Calculated properties

Ge₂TeSe (R3̄m, no. 166) by r2SCAN+rVV10 → mean atomic volume 24 Å³ per atom